Simulation summary

At the SevenNet-0 (machine-learned potential) level, tetragonal Co2SrBaO6 in P4/mmm, #123 (initial space group P4/m) shows a ΔE (vs. P4/mmm phase) of 0.00 meV atom⁻¹.